Calculated properties

compound	space group	case	method	mean radial shift ⟨Δr⟩ of the defect's first neighbours (negative if inward) [angstrom]	displacement d_max of the most displaced host atom [angstrom]
Sc5ZrP6	C2/m	Sc_{P}^0 defect (site 2 of 2), supercell size: 36 atoms	r²SCAN	0.231	0.546
Pb6S4SeTe	Cm	neutral Pb vacancy (next to 5 S), 36-atom cell	r²SCAN+rVV10	0.176	0.330